Calculated properties

Q: What does G0W0@ωB97X-D3(BJ)//ωB97X-D3(BJ) give for gaseous AsCl2(NiPr2) (name: dichloro(diisopropylamino)arsine) (remark: not checked against measurements)?
A: The binding energy of occupied level 27 (counted from the highest, with levels of like energy grouped) is 28.4 eV.

Q: What does r2SCAN give for an O atom (bonded to 2 In and 2 Zn; 2.97 Å from the defect) at an O vacancy with one H 2.2 Å away (charge -1; as H on metal; the missing O was bonded to 2 In and 1 Zn; the metals nearest to the vacant site are In at 1.6 Å, Zn at 1.7 Å, In at 2.4 Å, Ga at 3.3 Å and In at 3.5 Å) in amorphous multicomponent oxide with In, Ga and Zn cations in a mole ratio of 3:1:1 (remark: not checked against measurements; a learned potential made the glass; it may ionize in a larger cell; metals trap two of the electrons, and in HSE06 such forms are almost never as stable as charge +1; without the cell's charged background, about 0.2 eV higher per unit of positive charge; with the core hole its sign may differ)?
A: The initial-state O 1s binding-energy shift (relative to its element's mean in the defect-free film) is 0.04 eV and the initial-state O 1s binding-energy shift (relative to the same atom without the defect) is 0.03 eV.

Task: estimate the r2SCAN-D4/SMD//B3LYP-D4 result for Si–H bond breaking in the silicon cluster model Si(SiH<sub>3</sub>)<sub>2</sub>(OH)–H by neutral HF and the H<sub>3</sub>O⁺ cation in aqueous solution (explicit solvation by 3 extra waters, 1 molar etchant in preassociated form, associative channel) (remark: this method missed its lab check).
Answer: Gibbs energy barrier at 25 °C (largest rise from the reactants or any minimum reached first) 54.2 kJ/mol and log10 of the Eyring rate per bond in s⁻¹ (25 °C, 1 mol/L of preassociated etchant) 3.3

Q: What does a mean-field microkinetic model on r2SCAN+rVV10//rev-vdW-DF2 (worse than guessing on published processes) give for thermal ALD of NiAl on Al-terminated NiAl(100) from Ni(iPr-amd)2, then Al(CH3CH(CH2)CH3)3 (doses: 10 Pa for 2 s then 100 Pa for 10 s, with 5 s purges, iPr-amd: N,N'-diisopropylacetamidinate) (remark: this model missed its lab check; the model has no sink for the precursor's carbon, so any that stays limits growth; no growth of NiAl, with solid C favoured; that may be false, as this functional puts deposition too far uphill; the co-reactant alone keeps depositing its own metal)?
A: The net Al growth per cycle (100 °C) is 0.00 atoms/nm² and the net Ni growth per cycle (100 °C) is 0.00 atoms/nm².

Task: estimate the r2SCAN result for polar orthorhombic (Pca21) Hf0.75Zr0.25O2 with Ca on 3.12% of the cation sites and compensating vacancies on 1.56% of the O sites (stress-free, one quasi-random Hf23Zr8CaO63 cell, single domain, axis 1 the long one and 3 along the polarization as counted from fluorite) (remark: not checked against measurements).
Answer: elastic constant C44 89 GPa, elastic constant C55 83 GPa and elastic constant C66 120 GPa

Task: estimate the HSE06 result for carbon incorporated on the oxygen sublattice neighboring gallium incorporated on the indium sublattice (C<sub>O</sub>–Ga<sub>In</sub>) in c-indium(III) oxide (charge +3, spin 1/2, on the In site with 6 O at a mean 2.19 Å, about C1 symmetry, nucleus: In with 5 O at 2.08 to 2.19 Å, 4.11 Å from the atom with the most spin) (remark: probably depends on the cell's size; the isotropic part lacks core polarization).
Answer: isotropic ¹¹⁵In hyperfine coupling a 610 MHz and axial ¹¹⁵In hyperfine coupling b (A∥ = a + 2b) 9.99 MHz

Q: What does r2SCAN ΔSCF on r2SCAN+rVV10 geometries give for a Ga atom (bonded to Cl, and to Ti of the surface) of intact adsorbed GaCl3 on clean TiN(100) (adsorbed at an areal density of 0.86/nm²) (remark: its lab check passed, but had no case like this; partly dissociated, with a bond stretched by over 18%; its calibration, in a metal, may not carry over; at best metastable, as a reacted form is lower)?
A: The core-level Ga 2p3/2 binding energy (from the Fermi level, calibrated to one measured line) is 1117.35 eV.

Task: estimate the ωB97M-V/C-PCM//B3LYP-D4 result for the Si(OH)<sub>2</sub>F-GeH<sub>3</sub> + HO<sub>2</sub>⁻ reaction in aqueous solution (Si–Ge bond oxidation, SiGe cluster model) (stepwise oxidative pathway, 1 M etchant, 3 added explicit waters) (remark: this method missed its lab check; the change with temperature is unreliable; the vibrations don't confirm a saddle; ωB97M-V's barriers for Ge and SiGe are far above those from measured etch rates).
Answer: log10 of the Eyring rate per bond in s⁻¹ (80 °C, 1 mol/L of etchant) 7.7

Q: What does HSE06 on r2SCAN geometries give for Ge on Sb's site at the Ga core of the 90° Shockley partial in gallium antimonide (GaSb) (F-43m, no. 216) (Burgers vector 1/6⟨112⟩, line along ⟨110⟩, glide plane (111), core structure: glide set, with the double-period reconstruction, one defect per 17.3 Å of line) (remark: the same calculation in r2SCAN missed its lab check in Si; includes the potential of a charged line, which depends on the cell; an electronic state is unsure)?
A: The binding energy to the dislocation (positive if they attract, Fermi level 0.1 eV above the valence band) is -0.18 eV and the binding energy to the dislocation (positive if they attract, Fermi level 0.68 eV above the valence band) is -0.18 eV.

Q: What does r2SCAN give for a Ga atom (neighbours O at 1.93, 1.93, 1.95, 1.97 and 2.25 Å; H at 1.89 Å; nearest metal Ga at 2.97 Å; 1.89 Å from the defect) at interstitial H (charge -1; as H on metal; nearest metals Ga at 1.9 Å, In at 1.9 Å, Ga at 3.0 Å, Ga at 3.2 Å and Ga at 3.5 Å) in amorphous In-Ga-O with In:Ga = 1:5 (remark: such values missed their lab check; a learned potential made the glass; usually not the lowest form at this charge)?
A: The quadrupole coupling C_Q of ⁷¹Ga is -10.5 MHz and the field-gradient asymmetry η is 0.17.

Task: estimate the r2SCAN on HSE06 geometries result for an iridium interstitial (Ir<sub>i</sub>) in wurtzite gallium(III) nitride (charge 0, spin 1/2, about Cs symmetry, nucleus: N with 3 Ga at 1.88 to 2.02 Å and 1 Ir at 1.99 Å, 1.99 Å from the atom with the most spin, mean of 2 alike).
Answer: quadrupole coupling eQVzz/h of ¹⁴N -1.02 MHz and net spin on the atom (in its Voronoi cell) 0.199 electrons

Q: What does transition-state theory on RPBE with PBEsol's prefactor give for Ag adatom at a close-packed V(110) step (remark: the same calculation in r2SCAN+rVV10 missed its lab check on barriers; only a scale, as the barrier is under 3 kT)?
A: The rate per path of hopping on the terrace (400 °C) is 6.3e+10 s⁻¹.

Q: What does B3LYP-D4/C-PCM give for intermediate 2 of the F⁻-induced Si-Si bond cleavage of SiF<sub>3</sub>-SiH<sub>2</sub>OH, a cluster model of silicon, in water (3 further explicit waters, etchant at 1 mol/L, associative path; at this point: with the bond broken and a new group on the center)?
A: The Si-Si distance (bond to the leaving group) is 4.921 Å, the Si-O distance (new bond) is 1.661 Å and the angle between the new bond and the bond to the leaving group is 35 degrees.

Task: estimate the LAK on r2SCAN geometries result for a Ga atom (bonded to 4 O; 3.99 Å from the defect) at interstitial H (charge -1; as H on metal; nearest metals Ga at 1.6 Å, Ga at 2.5 Å, Ga at 2.9 Å, Ga at 3.0 Å and Ga at 3.2 Å) in amorphous Ga-Zn-O with Ga:Zn = 2:1 (remark: such values missed their lab check; a learned potential made the glass; usually not the lowest form at this charge).
Answer: quadrupole coupling C_Q of ⁷¹Ga 13.6 MHz

Q: What does LDA + Kubo-Greenwood on PBEsol geometries give for randomly placed In atoms on Ru sites in ruthenium metal (Ru) (P6<sub>3</sub>/mmc, no. 194) (defect-to-lattice-site ratio 12.0:100, frozen ions, orientationally averaged)?
A: The residual resistivity is 77.3 μΩ cm and the residual resistivity per defect concentration is 6.5 μΩ cm per % of sites.

Q: What does r2SCAN on HSE06 geometries give for palladium incorporated on the titanium sublattice (Pd<sub>Ti</sub>) in antiferrodistortive STO (charge -2, spin 1, about Ci symmetry, nucleus: O with 1 Ti at 1.80 Å, 1 Pd at 2.12 Å and 4 Sr at 2.64 to 2.89 Å, 2.12 Å from the atom with the most spin, mean of 6 alike) (remark: some of the distortion may be the host's own)?
A: The quadrupole coupling eQVzz/h of ¹⁷O is -1.90 MHz and the net spin on the atom (in its Voronoi cell) is 0.083 electrons.